Compound & Symmetry & System & Functional & Ionisation energy [eV] \\
\hline
(11-20) rhombohedral LiInO2 surface & R-3m & d_slab = 4.8 Å & r2SCAN & 5.3 \\